Compound  Space group  Theory  Mean atomic volume [A^3/atom]
SnInAg  No. 10  MACE-MPA-0 (machine-learned potential)  24.1
Zn2AgCu3Sr4  No. 8  BEEF-vdW  26.5